Simulation summary

Calculations on the reaction Zn* + 2 F* + Sn(acac)2(g) → Zn vacancy + ZnF(acac)(g) + SnF(acac)(g) at a top Zn atom (originally bonded to 5 F) on ZnF₂(110) surface (1.65 nm² cell) with ωB97M-V//r2SCAN+rVV10 (remark: r2SCAN+rVV10 missed its lab check on which materials etch) yield an overall reaction energy per removed atom of 3.12 eV.
Calculations on the etch reaction 1/2 In2O3(s) + 3 HCl(g) + NMe3(g) → InCl3(NMe3)(g) + 1.5 H2O(g) of bulk In₂O₃ crystal (space group Ia-3) with r2SCAN+rVV10 (remark: the last uptake includes an O atom's return to its site) yield an overall reaction energy per removed atom of -1.71 eV.
Calculations on the reaction Hf* + 4 F* + 2 Sn(acac)2(g) → Hf vacancy + HfF2(acac)2(g) + 2 SnF(acac)(g) at a top Hf atom (originally bonded to 5 F and 1 O) on a-HfO₂ with 6.7 F/nm² (1.19 nm² cell) with HSE06-D3(BJ)//r2SCAN+rVV10 (remark: r2SCAN+rVV10 missed its lab check on which materials etch; one patch of a glass that a learned potential made; the surface is metastable, as it has a lower form) yield an overall reaction energy per removed atom of 2.97 eV.
With RPBE//r2SCAN+rVV10, we obtain for the etch reaction ScF3(s) + HCl(g) → ScF2Cl(g) + HF(g) of bulk ScF₃ crystal (space group Pm-3m) (remark: only r2SCAN+rVV10 has a lab check's verdict) an overall reaction energy per removed atom of 2.62 eV.